{"compound": "Li6TaNb4VCo6Al6", "space_group": "P1", "method": "r2SCAN+rVV10", "ΔE_mix vs. Cc Li₃TaNb₂Co₃Al₃ and Cc Li₃Nb₂VCo₃Al₃ [meV/atom]": 1.058}